DFT results

We ran r2SCAN on oxygen diffusion along the Σ5 (210)[001] symmetric tilt grain boundary in fcc rhodium (remark: this method missed its lab check) and found that its energy of the substitutional O above the most stable state of O there is 0.38 eV and its energy of the interstitial O above the most stable state of O there is 0.00 eV.